Calculations on Pb6ZnS2Se5 (space group R3m) with PBEsol yield a mean electron mass of 0.77 electron masses.
With r2SCAN, we obtain for Fe2Ta2Te5Se (space group Pm) a density of states within about 0.4 eV of the Fermi level of 0.495 states/eV per atom, a spin polarisation near the Fermi level of -41.77 % and a largest spin moment on one atom of 2.723 μB.
With PBEsol+SOC, we obtain for the Co-Pt-Ni compound Co2PtNi2 (space group C2/m) a net moment of 0.99 μB per atom.
Calculations on the rubidium gold iodide Rb3AuI2 (space group Immm) with r2SCAN yield a lowest optical phonon at the zone centre (negative if imaginary) of 31.33 cm⁻¹.